First-principles data

We ran HISS on interstitial O near the interface of amorphous Al2O3 on amorphous InGaZn4O7 (6.7 Å into the amorphous InGaZn4O7 from interface 1, bonded to 2 O at charge +2, bonded to 1 Ga + 1 In + 2 Zn at charge -2) (remark: one site in one model; the same calculation in HSE06 missed its lab check) and found that its E(+2/0) − EV, with EV of amorphous InGaZn4O7 is 1.25 eV and its E(0/-2) − EV, with EV of amorphous InGaZn4O7 is 2.05 eV.